With PBEsol, we obtain for DyCuOSe [P4/nmm] a density of states within about 0.2 eV of the Fermi level of 1.932 states/eV per atom, a spin polarisation near the Fermi level of -97.96 % and a largest spin moment on one atom of 4.750 μB. Calculations on CsCl-type cesium bromide (ε_biax = -2.4% in the (110) plane) with EV93 (remark: doubtful) yield a hole mass (harmonic mean over directions) of 1.468 m_e. Calculations on tetragonal zirconium nickel germanide (ZrNiGe₄) [#123] (ε_biax = -1% in the (001) plane) with PBEsol yield a density of states within about 0.2 eV of the Fermi level of 0.421 states/eV per atom, an energy relative to the unstrained cell of 1.711 meV/atom and a mean in-plane stress, positive in tension of -1.445 GPa. With SevenNet-l3i5 (machine-learned potential), we obtain for Sr2ScAuO6 [Fm-3m] an energy of formation of -2.04 eV/atom. Calculations on orthorhombic Mn-Pt-Cd compound MnPt₄Cd₃ [#47] with BEEF-vdW (remark: doubtful: it includes the strain energy of another functional's geometry) yield an energy of formation of -0.31 eV/atom. With HISS, we obtain for tetragonal cadmium indium antimonide (Cd₆InSb) [#139] a volume of 23.9 Å³/atom. Calculations on monoclinic Mg₂PbGeO₄ [#8] with PBEsol yield an energy of formation of -1.72 eV/atom. With LDA, we obtain for triclinic C₂₂H₁₂S₄ [#2] (under an applied pressure of 1 GPa) (remark: doubtful) a mean electron mass of 3.50 m_e.